First-principles data

Formula; Symmetry; Case; Theory; Remark; Result
SnS2; P-3m1; 1T, (0001)[2-1-10] shear, other stresses relaxed; rev-vdW-DF2; "not checked against measurements; the indices depend on the axes' setting, which may be turned 180° about c from the usual one"; critical engineering shear strain at the stress peak 8.8 %
NbAl3; I4/mmm; D022 structure, in shear on (110) along [1-10], other stresses relaxed; r2SCAN; "not checked against measurements; in r2SCAN an instability sets in before the peak"; critical engineering shear strain at the stress peak 20.2 %
W5Si3; I4/mcm; structure type W5Si3, shear plane (110), shear direction [001], other σij = 0; r2SCAN; not checked against measurements; critical engineering shear strain at the stress peak 25.5 %
Pt2Si; I4/mmm; (011)[100] shear loading, all other σij = 0; RPBE; "not checked against measurements; the crystal gives way abruptly"; critical engineering shear strain at the stress peak 7.9 %
GaSb; F-43m; (110)[1-10] shear loading, all other σij = 0; r2SCAN; not checked against measurements; critical engineering shear strain at the stress peak 28 %
RuSi; Pm-3m; in shear on (110) along [1-11], other stresses relaxed; PBEsol; "not checked against measurements; in r2SCAN an instability sets in before the peak"; critical engineering shear strain at the stress peak 19.7 %
CoFe; Pm-3m; (110)[001] shear loading, all other σij = 0; r2SCAN; "not checked against measurements; in PBEsol an instability sets in before the peak"; critical engineering shear strain at the stress peak 24.5 %
BeSe; F-43m; (111)[11-2] shear loading, all other σij = 0; PBEsol; "not checked against measurements; another distortion may set in much earlier"; critical engineering shear strain at the stress peak 49 %
Ag; Fm-3m; (111)[1-10] shear loading, all other σij = 0; PBEsol; not checked against measurements; critical engineering shear strain at the stress peak 12.2 %
IrO2; P42/mnm; rutile-type structure, in shear on (110) along [001], other stresses relaxed; r2SCAN; "not checked against measurements; in r2SCAN an instability sets in before the peak"; critical engineering shear strain at the stress peak 33.9 %
ZrN; Fm-3m; in shear on (001) along [100], other stresses relaxed; PBEsol; not checked against measurements; critical engineering shear strain at the stress peak 31.5 %
AlSb; F-43m; in shear on (111) along [-1-12], other stresses relaxed; RPBE; not checked against measurements; critical engineering shear strain at the stress peak 28 %
PdSi; Pnma; MnP-type phase, lattice parameters b < a < c, shear deformation in the (001)[010] system with relaxation of the other stresses; RPBE; "not checked against measurements; in r2SCAN an instability sets in before the peak"; critical engineering shear strain at the stress peak 25.8 %
InP; P63mc; wurtzite structure, in shear on (0001) along [1-100], other stresses relaxed; RPBE; not checked against measurements; critical engineering shear strain at the stress peak 31.5 %
Si; Fd-3m; ordered alloy with Te substituting for 1 of 16 Si atoms, neutral Si15Te supercell, space group R3m, (111)[11-2] shear, all other stress components relaxed; r2SCAN; "not checked against measurements; another distortion may set in much earlier; the structure may change to another form before the highest stress; the cell distorts with no load, and only one orientation of that was followed; a metastable form, as the cell has a lower one with no load; earlier instabilities weren't tested"; "critical engineering shear strain at the stress peak 42 %; relative change in ideal shear strength τ_max vs. the pure host -19.3 %"
SnO2; P42/mnm; rutile-type structure, shear on (001) along [010], other stresses relaxed; RPBE; not checked against measurements; critical engineering shear strain at the stress peak 36.8 %
InAs; F-43m; (111)[1-10] shear loading, all other σij = 0; PBEsol; not checked against measurements; critical engineering shear strain at the stress peak 28 %
BeTe; F-43m; (111)[-1-12] shear loading, all other σij = 0; PBEsol; not checked against measurements; critical engineering shear strain at the stress peak 32.4 %
SiO2; P41212; α-cristobalite structure, shear system (011)[100], remaining stresses zero; r2SCAN; "not checked against measurements; in r2SCAN an instability sets in before the peak"; critical engineering shear strain at the stress peak 50.7 %